Calculated properties

A (101)-oriented surface of ordered Cs1.5Li0.5Sr3Si8 (space group I-42d) was studied in r2SCAN, where its E_surf equals 0.33 J/m2.